When a neutral native P interstitial (P_{i}) in As1 Ga8 P7 [Fmm2, orthorhombic] (32-atom cell, from the pure elements) is calculated with PET-OMAD-S (machine-learned potential), the formation energy is 3.0 eV.

When a neutral S-on-Te antisite defect (S_{Te}) (site 2 of 3) in Ga8 S1 Se4 Te3 [Pm, monoclinic] (32-atom cell, from the pure elements) is calculated with PET-OMAD-S+D3(BJ) (machine-learned potential), the formation energy is -0.9 eV.